Computed values

compound; symmetry; case; method; remark; result
BP; P6₃/mmc; neutral V_P defect, supercell of 48 atoms; HSE06; doubtful: the step to a band edge, which was taken from another method's bands, may not hold here; computed gap between filled and empty levels 0.000 eV
ordered HfGe₀.₅Si₀.₅O₄; I-4; N_O defect (next to 1 Ge), 6.25% N-doped; HSE06@PBE; -; "computed gap between filled and empty levels 2.909 eV; net spin moment of the cell 1 μB; largest spin moment on one atom 0.275 μB"
defect pyrochlore NaSbO₃; -; neutral V_Sb defect, supercell of 40 atoms; HSE06@PBE; -; "computed gap between filled and empty levels 1.335 eV; net spin moment of the cell 5 μB; largest spin moment on one atom 0.435 μB"
InAs; -; Se_As defect, 1-in-16 replacement; PBE; -; computed gap between filled and empty levels 0.000 eV
NiCu₂; Fm-3m; -; PBE; -; computed gap between filled and empty levels 0.000 eV
Sn₂Si₅Ge₇; Imm2; neutral Ge_Sn defect, supercell of 28 atoms; PBEsol; -; computed gap between filled and empty levels 0.068 eV
ZrSnSe₄; P-3m1; Bi_Sn defect, 1-in-4 replacement; PBE0; -; computed gap between filled and empty levels 0.000 eV
Ga4Al4P7As; P3m1; Ge substituting for P (site 3 of 7), 14.3% Ge; PBE0; -; computed gap between filled and empty levels 0.000 eV
Si; -; Li_Si defect, 1-in-32 replacement; PBE; doubtful: the moment doesn't fit the electron count, so bands are partly filled on this k-mesh; computed gap between filled and empty levels 0.000 eV
normal spinel Zn₂SnO₄; -; neutral Zn_Sn defect, supercell of 28 atoms; HSE03; -; computed gap between filled and empty levels 0.000 eV
ZrSiS; P4/nmm; Sn_Zr defect, doped at 1 in 8, biaxially strained by -2.4% in the (001) plane; LDA; -; computed gap between filled and empty levels 0.000 eV
ordered Ti₀.₅Zr₀.₅S₁.₅Se₀.₅; P3m1; -; r2SCAN; -; computed gap between filled and empty levels 0.104 eV
vacancy-ordered double perovskite Rb₂PtI₆; -; Te_I defect, 1-in-24 replacement; PBEsol; -; computed gap between filled and empty levels 0.000 eV
MgAgAs-type ScAuSn; -; Cd_Au defect, 1-in-16 replacement; LDA; -; computed gap between filled and empty levels 0.000 eV
Sn3ZnO4; Pmm2; F substituting for O (next to 2 Zn), 1 in 16; HSEsol; doubtful: the moment doesn't fit the electron count, so bands are partly filled on this k-mesh; "computed gap between filled and empty levels 0.000 eV; net spin moment of the cell 0.750 μB; largest spin moment on one atom 0.020 μB"
Al6C3N2; R-3m; neutral C vacancy (4-fold site), 33-atom cell; PBE; -; computed gap between filled and empty levels 0.000 eV
WSeS; P-6m2; P substituting for S (site 2 of 2), 1 in 12; PBE+D3(BJ); -; computed gap between filled and empty levels 0.000 eV
ordered Sn₀.₂₅Si₀.₂₅Ge₀.₅; R3m; Bi_Sn defect, 25% Bi-doped; LDA; -; computed gap between filled and empty levels 0.000 eV
Sb₆Se₄Te₅; P1; neutral Te_Se defect (site 2 of 4), supercell of 30 atoms; HSE06@PBE; doubtful: the step to a band edge, which was taken from another method's bands, may not hold here; computed gap between filled and empty levels 0.106 eV
ordered InP₀.₄As₀.₂Sb₀.₄; Cm; -; LDA; -; computed gap between filled and empty levels 0.000 eV
MgSn2SSe2; P-3m1; neutral Sn-on-S antisite, 24-atom cell; r2SCAN; -; computed gap between filled and empty levels 0.000 eV
SnGe₄Si; P1; Bi_Sn defect, 1-in-6 replacement; PBE; -; computed gap between filled and empty levels 0.000 eV
matlockite-type YOCl; -; neutral Hᵢ defect, supercell of 24 atoms; PBEsol; -; computed gap between filled and empty levels 0.000 eV
TiMo₃S₈; P-6m2; W_Mo defect (site 1 of 2), 1-in-12 replacement; rVV10; -; computed gap between filled and empty levels 0.000 eV
ordered AlP₀.₆Sb₀.₄; R3m; neutral V_P defect (site 1 of 3), supercell of 40 atoms; WC; -; computed gap between filled and empty levels 0.000 eV
SnBiSbS₄; -; neutral V_S defect (next to 3 Bi) in a sheet, supercell of 28 atoms; PBE0@PBE; -; computed gap between filled and empty levels 1.026 eV
GeC; R3m; neutral V_Ge defect (site 4 of 5), supercell of 30 atoms; B3LYP; -; "computed gap between filled and empty levels 1.106 eV; largest spin moment on one atom 0.475 μB"
GeSc₂Se₂Te₂; Imm2; As_Se defect (4-fold site), 25% As-doped; PBEsol; -; computed gap between filled and empty levels 0.000 eV
CdZnO2; P3m1; N substituting for O (next to 3 Cd and 1 Zn), under -2.4% of biaxial strain in the (0001) plane (on the ordered crystal's own axes), 25% N; PBE; doubtful: the moment doesn't fit the electron count, so bands are partly filled on this k-mesh; computed gap between filled and empty levels 0.000 eV
rock salt SrS; Fm-3m; neutral Hᵢ defect, supercell of 32 atoms; HSE06@PBE; -; "computed gap between filled and empty levels 1.496 eV; net spin moment of the cell 1 μB; largest spin moment on one atom 0.146 μB"
NbO₂; I4₁/a; neutral V_O defect (site 1 of 2), supercell of 24 atoms; WC; -; computed gap between filled and empty levels 0.000 eV
ordered Cd₀.₅Hg₀.₅Te; P3m1; -; RPBE+D3; -; computed gap between filled and empty levels 0.026 eV